* orthorhombic Lu2TiO5 (space group Cmcm): HSE06 calculated least direct gap 4.95 eV, calculated band gap with spin-orbit coupling 4.85 eV, density 7.14 g/cm³, energy above competing phases 61 meV/atom
* rhombohedral TmBiTe3 (space group R3m): r2SCAN+U+rVV10 energy of formation -0.93 eV per atom
* monoclinic AgCd2InS4 (space group Cm): r2SCAN+rVV10 density 4.85 g/cm³, energy above competing phases 27 meV/atom, cohesive energy 3.24 eV/atom
* rock-salt manganese(II) oxide (110) surface: r2SCAN+U+rVV10 ionization potential 4.29 eV